Calculated properties

a free-standing (111) film of 5 cation layers cut from cubic P-43m HfO2, with 2 × (O replaced by NH) on each face per 44 Å² cell
functional: r2SCAN+rVV10
remark: not checked against measurements; the film left that phase as it relaxed, and what it became depends on the search; sensitive to the arrangement of H
mean cation–N bond length for 4-coordinate N on the higher-vacuum-level side: 2.09 Å
⟨q_Bader⟩ of N bound to 4 cations at the higher-E_vac surface: -1.68 e
average bond length of NH2 bonded to 2 cations on the surface with the higher vacuum level: 2.30 Å
atoms-in-molecules (AIM) charge averaged over NH2 species bonded to 2 cations on the face with the higher-lying vacuum level: -0.63 e
mean cation–O bond length for 2-coordinate O on the higher-vacuum-level side: 2.00 Å
⟨q_Bader⟩ of O bound to 2 cations at the higher-E_vac surface: -1.27 e

self-trapped holes (peroxide, charge state +2) in amorphous In-Zn-O (In:Zn = 1:1), on atoms within a few Å of an O site at the top of the valence band, originally bonded to Zn at 1.95 Å, Zn at 1.97 Å, Zn at 2.16 Å, In at 2.17 Å, Fermi level at the conduction band minimum, against the perfect film
functional: HSE06 (relaxed in HSE06)
remark: a learned potential made the glass; not checked against measurements, and a related check on crystals missed; one site in one model
charged-state formation energy (q = +2): 1.86 eV

gas-phase reaction Si(NMe2)3(hmds) → Si(NMe2)3 + hmds, hmds: bis(trimethylsilyl)amido
functional: r2SCAN-D4//PBE0-D3(BJ)
remark: not checked against measurements
bond dissociation enthalpy at 298 K: 434.0 kJ/mol

β-trisilicon tetranitride (P6_3/m), N-on-Si antisite defect, spin state with total moment 1 μB for defect charge 0 and 0 μB for defect charge -1, metastable form of the defect at charge -1
functional: HISS
remark: this method missed its lab check
(-/0) charge transition level above the VBM: 2.73 eV
(-/0) charge transition level below the CBM: 3.90 eV

Ce-doped InGaZnO4 (R3m, 25% of Ga sites substituted, 3.1×10²¹ cm⁻³), crystal with separate Ga and Zn layers, neutral dopants in a periodic supercell, undoped r2SCAN lattice parameters, without SOC
functional: TASK on r2SCAN geometries
remark: not checked against measurements; dopant states pin the Fermi level, so the carrier count is an estimate
mean energy of the second-lowest majority-spin Ce f level in the conduction band (above the valence band edge): 4.26 eV
bottom of the second-lowest majority-spin Ce f level in the conduction band (above the valence band edge): 3.74 eV
top of the second-lowest majority-spin Ce f level in the conduction band (above the valence band edge): 5.07 eV
filling of the second-lowest majority-spin Ce f level in the conduction band: 0.0 %
share on Ce of the second-lowest majority-spin Ce f level in the conduction band: 93 %

ordered In0.75Al0.25As (P-43m), B incorporated on the As sublattice, ordered alloy
functional: r2SCAN+rVV10 with HSE06 band edges
remark: a further charge may be stable
maximum stable charge state, q_max: 0.00 e
lowest charge state that is stable: -2 e

isolated neutral Li–Ba atom pair, CM-frame energies, classical scattering off the repulsive wall of the lowest electronic state found
functional: scalar-relativistic CCSD(T)
remark: not checked against measurements
cross section for momentum transfer at an energy of 100 eV: 2.55 Å²

bare Mo(110), reaction [C5H13O2Si]* + Mo(PhEt)2 → [C5H13O2Si]Mo(PhEt)* + PhEt (Mo(PhEt)2 = bis(ethylbenzene)molybdenum) at a full inhibitor layer of trimethoxy(propyl)silane (bound by Si(nPr)(OMe)3 → SiC5H13O2* + CH2O* + ½ H2; 2.0 per nm²), 1.54 nm² cell
functional: rev-vdW-DF2//r2SCAN+rVV10
remark: not checked against measurements; from a constrained structure, not a true saddle
transition-state energy referenced to the reactants at infinite separation: 1.10 eV
ΔE‡ (from the adsorbed state): 1.84 eV